DFT results

gaseous AlH2(hmds), name: (bis(trimethylsilyl)amido)dihydridoaluminium by ωB97M-V//ωB97X-D3(BJ) (remark: not checked against measurements) -> adiabatic IE 8.16 eV, electron affinity E(optimized neutral) − E(optimized anion) 0.20 eV, vertical detachment energy (VDE) of the anion 1.15 eV
clean W(110) surface, surface W atom (bonded to 10 W, and to O of the adsorbate; 0.3 Å above the adsorbate-free surface's top heavy atom) beside the adsorbed product of the step MoOCl4 → MoOCl3* + Cl*, at a coverage of 0.88/nm² by r2SCAN on r2SCAN+rVV10 geometries (remark: not fully relaxed in its magnetic state; the product may have lower forms) -> Bader charge on W in the ground state 0.62 e, Bader charge on W in the core-hole state, including the charge of the hole 0.05 e
Si monovacancy near the interface between Si4O5N2 and Si(001), Si side of interface 2, 8.9 Å in, site bound to 4 Si by HSE06 (remark: one site in one model) -> net magnetic moment (spin only) in charge state +2 0.00 Bohr magnetons, closest Si–Si distance across the vacancy at charge +2 4.01 Å
single Al-for-Si substitution 3.1 Å beneath the terminating Ni layer of δ-Ni2Si(100), b < a < c setting by r2SCAN+rVV10 on rescaled rev-vdW-DF2 geometries (remark: the same calculation in rev-vdW-DF2 missed its lab check on pure metals) -> solute segregation energy (zero at the corresponding site 3.5 Å deep, negative where this site is more stable) 0.10 eV